First-principles data

[PBEsol (partly with r2SCAN force constants) + T-matrix and Boltzmann transport] cubic aluminium arsenide, F_As defect, neutral, off-site F, vacancy–interstitial-like, defect concentration 1×10²⁰ cm⁻³ (remark: the same calculation in r2SCAN missed its lab check): reduction in lattice thermal conductivity at 300 K = 66 %, additional thermal resistivity at 300 K = 28 m K/kW
[r²SCAN] C54 titanium disilicide (space group Fddd), W_Ti defect (remark: not checked against measurements): lowest eigenvalue of the elastic dipole tensor (positive for lattice expansion) = -3.5 eV, P_2, elastic dipole tensor eigenvalue with P_1 ≤ P_2 ≤ P_3 (positive for expansion) = -2.8 eV, largest principal value of the elastic dipole tensor (positive for lattice expansion) = -2.5 eV
[transition-state theory on ωB97M-V//r2SCAN+rVV10] methylated amorphous SiO2 (a model of SiOCH), with 2.8 Si-CH3 and 1.4 OH per nm², reaction C4H10O3P* + H2O → BuPO3H2 + OH* at a full inhibitor layer of butylphosphonic acid (bound by BuPO3H2 + OH* → PC4H10O3* + H2O; 0.7 per nm²), 1.45 nm² cell, gas at 10 Pa (remark: r2SCAN+rVV10 missed its lab check on layers' densities and losses; one patch of a glass that a learned potential made; the products lie above the transition state; the saddle covers only an earlier part of the step; the slab may have a lower form): Arrhenius activation energy E_a with the adsorbed state as initial state, T = 250 °C = 0.62 eV, log10 of the rate constant from the adsorbed state in s⁻¹ at 250 °C = 5.9, log10 of the reaction probability at 250 °C = -6.5
[r²SCAN] Σ3 (445̄)/(2̄2̄7)[11̄0] ATGB in CsCl-type NiAl (remark: not checked against measurements): separation energy = 4.22 J m-2